Computed values

compound, symmetry, functional, result, expt.
orthorhombic HgSe (mercury selenide), #62, HSE06, calculated smallest direct gap 0.79 eV; calculated electronic band gap Eg with SOC included 0.77 eV; calculated minimum direct band gap with spin-orbit coupling 0.77 eV, HgSe (F-43m): band gap 0.0 eV (zero-gap material)
MgAlCrO4, Imma, HSE06, calculated smallest direct gap 5.25 eV, -
monoclinic SrCuPdF6 (strontium copper palladium fluoride), #5, r2SCAN+U, calculated smallest direct gap 2.47 eV, -
tetragonal RaCoCm2S5, #140, HSE06, calculated smallest direct gap 1.93 eV; calculated electronic band gap Eg with SOC included 1.91 eV, -